DFT results

crystal  space group  case  method  remark  result
Sn3CuO4  Pmm2  -  TASK  -  density of states within about 0.2 eV of the Fermi level 0.188 states/eV per atom
Zr2N  P4_2/mnm  -  PET-OMAD-S (machine-learned potential)  -  shear modulus (Hill average) 94.09 GPa; Young's modulus (Hill average) 238.0 GPa; elastic constant C11 246.9 GPa; elastic constant C12 149.4 GPa; elastic constant C13 98.07 GPa; elastic constant C33 334.8 GPa
W  Pm-3n  +2.4% biaxial strain in the (110) plane, other dimensions held  DFT (r2SCAN)  -  density of states within about 0.2 eV of the Fermi level 0.305 states/eV per atom; energy relative to the unstrained cell 39.31 meV/atom; mean in-plane stress, positive in tension 15.34 GPa
Al2Cu3Ni  P-3m1  -  DFT (r2SCAN)  -  calculated band gap 0.0 eV
GaAl3Sb3As  Pmm2  -  hybrid DFT (HSE06)  -  bulk modulus 59 GPa
AgSc2BiSe2  I-4m2  -  DFT (PBEsol)  -  volume 29 Å³ per atom
TiAu2Se3  Imm2  -  optB88-vdW  -  volume 25 Å³ per atom
SnZnNa2Cl6  R3  -  hybrid DFT (HSE06)  -  lowest optical phonon at the zone centre (negative if imaginary) 31.42 cm⁻¹
Nb2LuYO8  Cm  -  DFT (PBEsol)  -  mean electron mass 1.18 electron masses
CdGaSbS  R3m  -  PET-MAD-S 1.6 (machine-learned potential)  -  shear modulus (Hill average) 23.86 GPa; Young's modulus (Hill average) 61.94 GPa; elastic constant C11 87.37 GPa; elastic constant C12 32.74 GPa; elastic constant C13 30.40 GPa; elastic constant C33 98.34 GPa
SnHgPb2Se4  P2/m  -  MACE-MPA-0 (machine-learned potential)  -  volume 28 Å³ per atom
ordered Co2Si0.5Ge0.5  Imma  -  hybrid DFT (HSE06)  -  density of states within about 0.4 eV of the Fermi level 0.271 states/eV per atom; spin polarisation near the Fermi level 18.97 %; largest spin moment on one atom 2.054 μB
Na2Sb2STe2Se  P1  -  DD-RSH-CAM  -  calculated band gap 1.0 eV
NaLuSSe  R-3m  -  DFT (r2SCAN)  without LO-TO splitting  top optical phonon 280 cm⁻¹
Bi2Ba5OTe  P4/mmm  -  hybrid DFT (HSE06)  -  volume 39 Å³ per atom
Al5P2AsN2  I-4m2  6 GPa  DFT (r2SCAN)  -  lattice constant a 3.584 Å; lattice constant c 23.88 Å; density 3.247 g/cm³; mean distance to the nearest neighbour 2.128 Å; shortest distance from Al to its first shell of neighbours 1.941 Å; longest distance from Al to its first shell of neighbours 2.344 Å